DFT results

ordered Sn0.5Si1.5GeC in Pm, no. 6, neutral Sn-on-Si antisite (site 5 of 6), 32-atom cell by DFT (r2SCAN) → density of states within about 0.4 eV of the Fermi energy 0.069 states/eV per atom
CuTiGe in Pnma, no. 62, As dopant on a Ge site, 12.5% As by HISS → density of states within about 0.4 eV of the Fermi energy 0.403 states/eV per atom
ordered SrZnIn1.5Ga1.5 in C2, no. 5 by r2SCAN+SOC → density of states within about 0.4 eV of the Fermi energy 0.306 states/eV per atom, enthalpy of mixing ΔH_mix from the I4mm end members SrZnIn3 and SrZnGa3 28.42 meV/atom
CoNiCu3Al5 in P4mm, no. 99, neutral Al-on-Co antisite, 40-atom cell by DFT (PBEsol) → density of states within about 0.4 eV of the Fermi energy 0.261 states/eV per atom, M_tot per cell 0.000 μB, maximum spin magnetic moment on a single atom 0.000 μB
Sr2Pd4AuGa3 in P-4m2 by rMS-RPBEl → density of states within about 0.4 eV of the Fermi energy 0.446 states/eV per atom
D022 NbAl3, Rh dopant on an Al site (site 2 of 2), 1 in 27 by DFT (r2SCAN) → density of states within about 0.4 eV of the Fermi energy 0.338 states/eV per atom
CuTi2Bi3 in P-4m2 by rMS-RPBEl → density of states within about 0.4 eV of the Fermi energy 0.762 states/eV per atom
InNiBi in F-43m, no. 216, Pt dopant on a Ni site, 1 in 8 by TM → density of states within about 0.4 eV of the Fermi energy 0.463 states/eV per atom
In5NP2Sb2 in Cm by TM → density of states within about 0.4 eV of the Fermi energy 0.118 states/eV per atom
Ru3Ge7 in Im-3m, no. 229, neutral missing Ge atom (4-fold site), 40-atom cell by BEEF-vdW → density of states within about 0.4 eV of the Fermi energy 0.479 states/eV per atom
ZrSnS3Te in P3m1, neutral S vacancy (site 2 of 3), 24-atom cell by HSE06+D3(BJ) → density of states within about 0.4 eV of the Fermi energy 0.122 states/eV per atom
Ni6Au2Sn4BiSb in P1, no. 1 by BLYP → density of states within about 0.4 eV of the Fermi energy 0.497 states/eV per atom